Simulation summary

Within Boltzmann equation in PET-MAD, on a structure that the potential relaxed and DFT didn't, orthorhombic Cd1 Cu1 K1 Te2 [Pnma] (temperature: 300) is found to have a MLIP-BTE average phonon linewidth normalized by frequency at 300 K of 18.54 %. Within strained cells' levels (r2SCAN, without spin-orbit coupling), monoclinic Mg3 Sb4 Zn1 [P2_1] (temperature: 300, bands: hse06, carriers: electrons, doping: 19) is found to have a deformation potential constant E_1 for electrons of 0.6 eV.